Computed values

HSE06 hybrid DFT gives the magnesium manganese telluride MgMnTe<sub>2</sub> (R-3m) a theoretical least direct gap of 1.40 eV.